DFT results

## oxygen vacancy, low-density amorphous InGaZnO4, 5.53 g/cc, simulation cell of 168 atoms, sample ID 8
HISS results
remark: a learned potential made the glass; not checked against measurements
long-range migration barrier from the deepest site (charge +2): 1.50 eV

## hydrogen interstitial (H_i) in amorphous In-Zn oxide with In:Zn = 2:1, simulation cell of 168 atoms, sample ID 7
HSE06 (relaxed in HSE06) results
remark: a learned potential made the glass; the activation energy is too high, to judge by measurements
long-range migration barrier from the deepest site (charge +1): 1.39 eV

## O vacancy in amorphous In–Ga–Zn–O with a cation ratio In:Ga:Zn of 2:1:2, simulation cell of 161 atoms, sample ID 6
DFT-r2SCAN results
remark: a learned potential made the glass; not checked against measurements; corrected for the glass's own relaxation
long-range migration barrier from the deepest site (charge +2): 1.60 eV

## oxygen vacancy (V_O) in a-Ga2O3, simulation cell of 180 atoms, sample ID 1
HISS results
remark: a learned potential made the glass; not checked against measurements; the highest saddle's energy is only estimated
long-range migration barrier from the deepest site (charge +2): 2.16 eV

## interstitial H in amorphous In-Ga-Zn-O with an In:Ga:Zn atomic ratio of 1:1:4, simulation cell of 156 atoms, sample ID 5
DFT-r2SCAN results
remark: a learned potential made the glass; the activation energy is too high, to judge by measurements
long-range migration barrier from the deepest site (charge +1): 1.36 eV

## O vacancy in amorphous In–Ga–Zn–O with a cation ratio In:Ga:Zn of 3:1:1, simulation cell of 168 atoms, sample ID 2
DFT-r2SCAN results
remark: a learned potential made the glass; not checked against measurements
long-range migration barrier from the deepest site (charge +2): 1.69 eV

## oxygen vacancy (V_O) in amorphous gallium zinc oxide with Ga:Zn = 2:1, simulation cell of 168 atoms, sample ID 8
DD-PBE0 results
remark: a learned potential made the glass; not checked against measurements; corrected for the glass's own relaxation
long-range migration barrier from the deepest site (charge +2): 1.56 eV

## an O vacancy in amorphous In-Zn oxide (In:Zn = 5:1), 174-atom sample no. 4
DD-PBE0 results
remark: a learned potential made the glass; not checked against measurements; corrected for the glass's own relaxation
long-range migration barrier from the deepest site (charge +2): 1.30 eV